According to r2SCAN on HSE06 geometries, the Hg_Si defect in 4H-SiC (4H polytype, charge 0, spin 1, on the hexagonal site of Si, about Cs symmetry, nucleus: Si with 4 C at 1.86 to 1.89 Å, 3.8 Å from the atom with the most spin, mean of 2 alike) (remark: rough, as it's sensitive to the k-mesh; the isotropic part lacks core polarization) has a ²⁹Si Fermi contact term of 10.7 MHz and a silicon-29 dipolar hyperfine coupling constant (A∥ − A_iso)/2 of -0.68 MHz.
At the PBEsol on HSE06 geometries level, the F_i–S_Si center in diamond cubic Si (charge 0, spin 1/2, about Cs symmetry, nucleus: Si with 4 Si at 2.36 to 2.37 Å, 8.06 Å from the atom with the most spin) (remark: probably depends on the cell's size; sensitive to the k-mesh; the isotropic part lacks core polarization) shows a ²⁹Si Fermi contact term of -19.7 MHz and a silicon-29 dipolar hyperfine coupling constant (A∥ − A_iso)/2 of -0.24 MHz.